Calculated properties

Si in place of one Ti atom 1.0 Å below the Si-terminated C49-TiSi2(021) surface, axes a < c < b by BEEF-vdW on rescaled rev-vdW-DF2 geometries (remark: the same calculation in rev-vdW-DF2 missed its lab check on pure metals; the real surface would probably be partly covered by its own adatoms) → substitution energy E_sub (Si on the Ti site, elemental solid reference states) 2.74 eV